underdense amorphous InGaZnO4 of density 5.53 g/cm³, In atom (neighbours O at 2.09, 2.10, 2.13, 2.19 and 2.21 Å; H at 2.23 Å; nearest metal Ga at 2.95 Å; 2.23 Å from the defect) at an O vacancy holding two H (charge +1; as two H on metals; the missing O was bonded to 2 In, 1 Ga and 1 Zn; nearest metals Ga at 1.7 Å, Zn at 2.0 Å, In at 2.6 Å, In at 2.9 Å and Ga at 3.1 Å); HSE06 on r2SCAN geometries (remark: a learned potential made the glass; the structure isn't a minimum in HSE06; this form is never the stable one in HSE06); s-like net spin within the atom's PAW radius -0.002 electrons; p-electron spin moment of the atom within its PAW sphere -0.002 electrons; on-site d spin population (PAW sphere) 0.004 electrons